Computed values

PBEsol run on Hf₄AuCuAl₆ (space group #12) finished: formation energy = -0.51 eV/atom
PBEsol run on 3C-gallium(III) phosphide, -2% equibiaxial strain in (110) finished: lowest optical phonon at the zone centre (negative if imaginary) = 364.3 cm⁻¹